Calculated properties

r2SCAN meta-GGA gives monoclinic La8CoRhAu2 (P2/m) a field gradient Vzz (Co) of 14.3 ×10²¹ V/m², a field gradient's asymmetry (Co) of 0.04, a quadrupole coupling size (Co) of 145 MHz, a highest NQR line (Co) of 31.1 MHz, a field gradient Vzz (Rh) of 21.0 ×10²¹ V/m² and a field gradient's asymmetry (Rh) of 0.54. r2SCAN+rVV10 gives monoclinic AgPaCl6 (C2/m) a field gradient Vzz (Ag) of 3.83 ×10²¹ V/m², a field gradient's asymmetry (Ag) of 0.42, a field gradient Vzz (Pa) of 6.51 ×10²¹ V/m² and a field gradient's asymmetry (Pa) of 0.66. r2SCAN+rVV10 gives monoclinic SrYScTe4 (P2/m) a field gradient Vzz (Sr) of -1.71 ×10²¹ V/m², a field gradient's asymmetry (Sr) of 0.68, a quadrupole coupling size (Sr) of 12.6 MHz, a highest NQR line (Sr) of 2.02 MHz, a field gradient Vzz (Y) of 1.40 ×10²¹ V/m² and a field gradient's asymmetry (Y) of 0.40. r2SCAN+U+rVV10 gives Cu3BrCl3 (P63/m) a field gradient Vzz (Cu) of -0.89 ×10²¹ V/m², a field gradient's asymmetry (Cu) of 0.38, a quadrupole coupling size (Cu) of 4.71 MHz, a highest NQR line (Cu) of 2.41 MHz, a field gradient Vzz (Br) of -21.1 ×10²¹ V/m² and a field gradient's asymmetry (Br) of 0.00. r2SCAN meta-GGA gives orthorhombic YPtGe (Pnma) a field gradient Vzz (Y) of 0.78 ×10²¹ V/m², a field gradient's asymmetry (Y) of 0.12, a field gradient Vzz (Ge) of 6.93 ×10²¹ V/m², a field gradient's asymmetry (Ge) of 0.15, a quadrupole coupling size (Ge) of 32.8 MHz and a highest NQR line (Ge) of 5.46 MHz. r2SCAN meta-GGA gives tetragonal Co4Ni4Pt5 (I4/m) a field gradient Vzz (Co) of 2.43 ×10²¹ V/m², a field gradient's asymmetry (Co) of 0.90, a quadrupole coupling size (Co) of 24.6 MHz, a highest NQR line (Co) of 4.82 MHz, a field gradient Vzz (Ni) of 2.07 ×10²¹ V/m² and a field gradient's asymmetry (Ni) of 0.24. r2SCAN+rVV10 predicts that monoclinic Ba6Sb3As (P21/c) has a field gradient Vzz (As) of 4.78 ×10²¹ V/m², a field gradient's asymmetry (As) of 0.42, a quadrupole coupling size (As) of 35.9 MHz and a highest NQR line (As) of 18.5 MHz. r2SCAN meta-GGA gives monoclinic SrAg2Sn2 (C2/m) a field gradient Vzz (Sn) of 7.44 ×10²¹ V/m² and a field gradient's asymmetry (Sn) of 0.02. r2SCAN+U gives LaCoB3O7 (Cmme) a field gradient Vzz (La) of -16.2 ×10²¹ V/m², a field gradient's asymmetry (La) of 0.81, a quadrupole coupling size (La) of 80.8 MHz, a highest NQR line (La) of 16.1 MHz, a field gradient Vzz (Co) of -10.2 ×10²¹ V/m² and a field gradient's asymmetry (Co) of 0.90. r2SCAN+rVV10 predicts that monoclinic Sr2AcPaAs4 (P2/m) has a field gradient Vzz (Ac) of 11.3 ×10²¹ V/m² and a field gradient's asymmetry (Ac) of 0.78. r2SCAN+rVV10 gives Ba3InS4Cl (I4/mcm) a field gradient Vzz (In) of -4.53 ×10²¹ V/m², a field gradient's asymmetry (In) of 0.00, a quadrupole coupling size (In) of 84.6 MHz, a highest NQR line (In) of 14.1 MHz, a field gradient Vzz (S) of 7.37 ×10²¹ V/m² and a field gradient's asymmetry (S) of 0.14. r2SCAN meta-GGA gives cubic Sr2GaVO6 (Fm-3m) a field gradient Vzz (Sr) of 0.00 ×10²¹ V/m², a field gradient Vzz (Ga) of 0.00 ×10²¹ V/m², a field gradient Vzz (V) of 0.00 ×10²¹ V/m², a field gradient Vzz (O) of 5.87 ×10²¹ V/m², a field gradient's asymmetry (O) of 0.00 and a quadrupole coupling size (O) of 3.63 MHz. r2SCAN meta-GGA predicts that monoclinic Sr2(Cl2)(SeO4)2 (C2/m) has a field gradient Vzz (Sr) of -3.52 ×10²¹ V/m², a field gradient's asymmetry (Sr) of 0.12, a quadrupole coupling size (Sr) of 25.9 MHz, a highest NQR line (Sr) of 4.32 MHz, a field gradient Vzz (Se) of 2.35 ×10²¹ V/m² and a field gradient's asymmetry (Se) of 0.71. r2SCAN+rVV10 gives orthorhombic Ba2ScSnSe5 (Cmc21) a field gradient Vzz (Sc) of 1.67 ×10²¹ V/m², a field gradient's asymmetry (Sc) of 0.65, a quadrupole coupling size (Sc) of 8.90 MHz, a highest NQR line (Sc) of 1.82 MHz, a field gradient Vzz (Sn) of -10.3 ×10²¹ V/m² and a field gradient's asymmetry (Sn) of 0.88. r2SCAN meta-GGA gives orthorhombic CsRhF5 (Imma) a field gradient Vzz (Cs) of 3.02 ×10²¹ V/m², a field gradient's asymmetry (Cs) of 0.44, a quadrupole coupling size (Cs) of 0.250 MHz, a highest NQR line (Cs) of 0.053 MHz, a field gradient Vzz (Rh) of -9.29 ×10²¹ V/m² and a field gradient's asymmetry (Rh) of 0.14. r2SCAN+rVV10 gives tetragonal Na2LiTaS4 (P-42m) a field gradient Vzz (S) of -0.99 ×10²¹ V/m², a field gradient's asymmetry (S) of 0.71, a quadrupole coupling size (S) of 1.67 MHz and a highest NQR line (S) of 0.901 MHz. r2SCAN meta-GGA predicts that Ni2In-type MnFeGe has a field gradient Vzz (Ge) of 2.27 ×10²¹ V/m², a field gradient's asymmetry (Ge) of 0.00, a quadrupole coupling size (Ge) of 10.8 MHz and a highest NQR line (Ge) of 1.79 MHz. r2SCAN meta-GGA predicts that orthorhombic NaCu2TaS4 (Ama2) has a field gradient Vzz (Na) of 0.179 ×10²¹ V/m², a field gradient's asymmetry (Na) of 0.44, a quadrupole coupling size (Na) of 0.450 MHz, a highest NQR line (Na) of 0.232 MHz, a field gradient Vzz (Ta) of -10.1 ×10²¹ V/m² and a field gradient's asymmetry (Ta) of 0.19. r2SCAN meta-GGA gives rhombohedral ScHf4Se8 (R-3m) a field gradient Vzz (Sc) of 0.74 ×10²¹ V/m², a field gradient's asymmetry (Sc) of 0.00, a quadrupole coupling size (Sc) of 3.92 MHz and a highest NQR line (Sc) of 0.841 MHz. r2SCAN meta-GGA predicts that orthorhombic SrAgZn2Al (Imm2) has a field gradient Vzz (Sr) of 2.12 ×10²¹ V/m², a field gradient's asymmetry (Sr) of 0.49, a quadrupole coupling size (Sr) of 15.6 MHz, a highest NQR line (Sr) of 2.55 MHz, a field gradient Vzz (Ag) of 3.64 ×10²¹ V/m² and a field gradient's asymmetry (Ag) of 0.26. r2SCAN meta-GGA gives CaRu2Ga3 (P6/mmm) a field gradient Vzz (Ca) of 7.24 ×10²¹ V/m², a field gradient's asymmetry (Ca) of 0.00, a quadrupole coupling size (Ca) of 7.14 MHz, a highest NQR line (Ca) of 1.53 MHz, a field gradient Vzz (Ru) of -1.37 ×10²¹ V/m² and a field gradient's asymmetry (Ru) of 0.00. r2SCAN meta-GGA gives tetragonal TiRhPdGe (I-4m2) a field gradient Vzz (Pd) of 3.03 ×10²¹ V/m², a field gradient's asymmetry (Pd) of 0.00, a quadrupole coupling size (Pd) of 48.4 MHz, a highest NQR line (Pd) of 14.5 MHz, a field gradient Vzz (Ge) of 7.20 ×10²¹ V/m² and a field gradient's asymmetry (Ge) of 0.01. r2SCAN+rVV10 gives monoclinic Cu2Te2Se5 (C2/m) a field gradient Vzz (Cu) of 2.85 ×10²¹ V/m², a field gradient's asymmetry (Cu) of 0.08, a quadrupole coupling size (Cu) of 15.2 MHz, a highest NQR line (Cu) of 7.58 MHz, a field gradient Vzz (Te) of -18.6 ×10²¹ V/m² and a field gradient's asymmetry (Te) of 0.38. r2SCAN+rVV10 predicts that Tl2AgPSe4 (I-4) has a field gradient Vzz (Ag) of 9.16 ×10²¹ V/m², a field gradient's asymmetry (Ag) of 0.00, a field gradient Vzz (P) of 0.196 ×10²¹ V/m², a field gradient's asymmetry (P) of 0.00, a field gradient Vzz (Se) of 42.9 ×10²¹ V/m² and a field gradient's asymmetry (Se) of 0.17. r2SCAN meta-GGA gives monoclinic KEu(SO4)2·H2O (P21/c) a field gradient Vzz (K) of 1.00 ×10²¹ V/m², a field gradient's asymmetry (K) of 0.92, a quadrupole coupling size (K) of 1.45 MHz and a highest NQR line (K) of 0.822 MHz. r2SCAN meta-GGA gives Cu2MgSnSe4 (I-42m) a field gradient Vzz (Cu) of -0.56 ×10²¹ V/m², a field gradient's asymmetry (Cu) of 0.00, a quadrupole coupling size (Cu) of 3.00 MHz, a highest NQR line (Cu) of 1.50 MHz, a field gradient Vzz (Mg) of 0.092 ×10²¹ V/m² and a field gradient's asymmetry (Mg) of 0.00. r2SCAN meta-GGA gives orthorhombic MgAu2Zn5 (Immm) a field gradient Vzz (Mg) of 3.57 ×10²¹ V/m², a field gradient's asymmetry (Mg) of 0.27, a quadrupole coupling size (Mg) of 17.2 MHz and a highest NQR line (Mg) of 5.08 MHz. r2SCAN meta-GGA predicts that monoclinic AgPdF3 (P21/m) has a field gradient Vzz (Ag) of 5.39 ×10²¹ V/m² and a field gradient's asymmetry (Ag) of 0.12. r2SCAN meta-GGA gives monoclinic K3LuV2O8 (P21/m) a field gradient Vzz (Lu) of -5.75 ×10²¹ V/m², a field gradient's asymmetry (Lu) of 0.49, a quadrupole coupling size (Lu) of 485 MHz and a highest NQR line (Lu) of 101 MHz. r2SCAN+U+rVV10 gives trigonal NaScVBr6 (P-31c) a field gradient Vzz (Na) of -0.153 ×10²¹ V/m², a field gradient's asymmetry (Na) of 0.00, a quadrupole coupling size (Na) of 0.384 MHz, a highest NQR line (Na) of 0.192 MHz, a field gradient Vzz (Sc) of 0.053 ×10²¹ V/m² and a field gradient's asymmetry (Sc) of 0.00. r2SCAN meta-GGA predicts that Hf3Cu2Zn4 (C2/m) has a field gradient Vzz (Cu) of 5.03 ×10²¹ V/m², a field gradient's asymmetry (Cu) of 0.10, a quadrupole coupling size (Cu) of 26.7 MHz and a highest NQR line (Cu) of 13.4 MHz. r2SCAN meta-GGA gives rhombohedral SrGa2P2 (R-3m) a field gradient Vzz (Sr) of -0.83 ×10²¹ V/m², a field gradient's asymmetry (Sr) of 0.00, a quadrupole coupling size (Sr) of 6.10 MHz, a highest NQR line (Sr) of 1.02 MHz, a field gradient Vzz (Ga) of -6.54 ×10²¹ V/m² and a field gradient's asymmetry (Ga) of 0.00.